DFT results

Formula & Space group & Functional & E$_{f}$ [eV atom⁻¹] \\
\hline
Hf$_{2}$YN$_{3}$ & P-3m1, no. 164 & PET-OMAD-S (machine-learned potential) & -1.97 \\